Calculated properties

Calculations on a two-dimensional (2D) nanosheet of BiSb5Te9 [Cm] (1L nanosheet) with r2SCAN+D3(BJ) yield a mean electron effective mass of 0.11 electron masses.
With DFT (r2SCAN), we obtain for the (100) facet of WGeSi [I4mm] (d_slab = 9.8 Å) a surface energy of 2.46 J/m².